First-principles data

With hybrid DFT (HSE06), we obtain for a neutral Ag-on-Pt antisite (next to 3 Ag and 9 Pt) in Pt3Ag [C2/m] (36-atom cell) a density of electronic states g(E) within roughly 0.4 eV on either side of the Fermi level of 0.692 states/eV per atom.
Calculations on Er incorporated on the Sc sublattice in Pt₉NbSc₂ [P4/mmm, no. 123] (site fraction 1/4) with DFT (r2SCAN) (remark: doubtful) yield a density of electronic states g(E) within roughly 0.4 eV on either side of the Fermi level of 0.403 states/eV per atom.
Calculations on Sb substituting for Al (next to 6 Al and 6 Co) in Co2Al5 [P63/mmc] (1 in 20) with hybrid DFT (HSE06) (remark: doubtful: the average over energy may be far from the value at the Fermi level itself, and can even change the other way) yield a density of electronic states g(E) within roughly 0.4 eV on either side of the Fermi level of 0.239 states/eV per atom.
With DFT (r2SCAN), we obtain for BaMn2Sn2 [I4/mmm] a density of electronic states g(E) within roughly 0.4 eV on either side of the Fermi level of 0.313 states/eV per atom and a largest local magnetic moment (spin contribution) of 3.935 μB.